First-principles data

crystal & symmetry & functional & result \\
\hline
Rb3Li2TiF9 & P-3m1 & r2SCAN & energy separation ΔE to the next valence band 0.00 eV \\
Zr6AuGa & Pm-3 & r2SCAN & 11 component of the elastic stiffness tensor in Voigt notation 216 GPa; 12 component of the elastic stiffness tensor in Voigt notation 61.5 GPa; 44 component of the elastic stiffness tensor in Voigt notation 49.3 GPa \\
Ca2AgZnF8 & P-1 & r2SCAN & occupation n_4d per Ag atom 9.3; Ag 4d-band center vs. VBM (occupied states) -2.24 eV; occupation n_3d per Zn atom 9.9; Zn 3d-band center vs. VBM (occupied states) -3.79 eV; occupation n_2p per F atom 5.8; F 2p-band center vs. VBM (occupied states) -2.87 eV \\
tetragonal AcYO₂S & P4mm & r2SCAN & O quadrupolar coupling constant C_Q (absolute value) 0.468 MHz; frequency of the uppermost O NQR line 0.140 MHz; principal component of the electric field gradient at the sulfur site -0.116 ×10²¹ V/m²; (V_xx − V_yy)/V_zz at the S site 0.00; S quadrupolar coupling constant C_Q (absolute value) 0.195 MHz; frequency of the uppermost S NQR line 0.098 MHz \\
tetragonal La-Ir-Pd-Sn compound La₂IrPd₃Sn₄ & P-4m2 & r2SCAN & ρλ product along the least favorable axis 33.6 ×10⁻¹⁶ Ω m² \\
orthorhombic Nb-Mo-Al compound NbMo₁₄Al & Cmmm & r2SCAN & 450 nm reflectance 57 %; 550 nm reflectance 59 %; 633 nm reflectance 62 %; 650 nm reflectance 62 % \\
monoclinic barium silver manganese selenide (BaAgMnSe₃) & P2₁/m & r2SCAN & magnetisation μ_0M 0.31 T; spin polarization of the density of states at the Fermi level 96 % \\
Zr6MnBi2 & P-62m & r2SCAN & modulus of rigidity (G) 51.4 GPa; modulus of elasticity 132 GPa; Poisson ratio 0.28; density 8.30 g/cm³; incompressibility K 97.1 GPa; universal anisotropy index A^U 0.48 \\
trigonal Cd₂O₃H₂ & P-3m1 & r²SCAN+rVV10 & m_e* (∥ ab) 0.23 m_0; electron effective mass m_e* along the c direction 0.38 m_0 \\
orthorhombic Pt-Zn-Ga compound Pt₆Zn₅Ga & Immm & r2SCAN & Re(ε) at 633 nm -4.9; ε_2 at 633 nm 13 \\
cubic yttrium iron arsenide (YFe₄As₁₂) & Im-3 & r2SCAN & plasma energy ħω_p 1.31 eV; rms electron group velocity at E_F 1.98 ×10⁵ m/s; ρλ 64.2 ×10⁻¹⁶ Ω m²; current spin polarization -63 % \\
triclinic C₁₈H₃₀O₂ & P-1 & r²SCAN+rVV10 & average Bader volume per C atom 8.8 Å³; average Bader volume per H atom 6.7 Å³; average Bader volume per O atom 13.6 Å³ \\
tetragonal Ti-Pd-In compound Ti₃PdIn₂ & P4/mmm & r2SCAN & In quadrupolar coupling constant C_Q (absolute value) 244 MHz; frequency of the uppermost In NQR line 40.6 MHz \\
monoclinic calcium bismuth oxide (Ca₄Bi₂O) & P2₁/m & r²SCAN+rVV10 & 44 component of the elastic stiffness tensor in Voigt notation 24.1 GPa; 55 component of the elastic stiffness tensor in Voigt notation 24.2 GPa; 66 component of the elastic stiffness tensor in Voigt notation 15.9 GPa; 15 component of the elastic stiffness tensor in Voigt notation 19.4 GPa; 25 component of the elastic stiffness tensor in Voigt notation -0.7 GPa; 35 component of the elastic stiffness tensor in Voigt notation -1.0 GPa \\
orthorhombic potassium silver chloride (KAg₂Cl₃) & Cmcm & r²SCAN+rVV10 & hole effective mass along the c axis 0.53 m_0; effective hole mass parallel to b 1.4 m_0 \\
LaBiO2Te & I4mm & r2SCAN & basal-plane hole effective mass 0.46 m_0; hole effective mass along the c axis 46 m_0 \\
rhombohedral Mn₃WP₆O₂₄ & R3 & HSE06 & highest Mn on-site moment magnitude within atom-centered spheres 2.62 μB \\
monoclinic Bi₂SbS₄Cl & C2/m & r²SCAN+rVV10 shifted to the HSE06 gap & real part of the refractive index for E ∥ b at 589 nm 3.85; n(589 nm) nearly ⊥ ab 3.77; refractive index for 589 nm light polarised at an angle of 3° to the a-axis 4.47 \\
orthorhombic La-Ni-Zn compound La₂Ni₅Zn₅ & Pmmm & r2SCAN & width of the hyperbolic region 0.00 eV; average imaginary part of the interband relative permittivity (800–2500 nm) 39 \\
monoclinic potassium uranium plutonium sulfide (K₃U₂PuS₆) & C2/m & HSE06 & calculated smallest direct gap 0.60 eV \\
cubic strontium platinum germanide (SrPtGe) & P2₁3 & r2SCAN & enthalpy of formation -1.00 eV/atom \\
triclinic rubidium silver iridium chloride (RbAg₂IrCl₈) & P-1 & r²SCAN+rVV10 & average QTAIM charge of Rb 0.88 e; average QTAIM charge of Ag 0.75 e; average QTAIM charge of Ir 1.20 e; average QTAIM charge of Cl -0.45 e \\
tetragonal La-Ag-Ga compound La₅AgGa₄ & P4/mmm & r2SCAN & occupation n_4s per Ga atom 1.2; Ga 4s-band center vs. E_F (occupied states) -5.88 eV; occupation n_4p per Ga atom 1.9; Ga 4p-band center vs. E_F (occupied states) -1.42 eV \\
Ce2SiO4Te & Pbcm & r²SCAN+U & net spin moment 0.25 μ_B/atom \\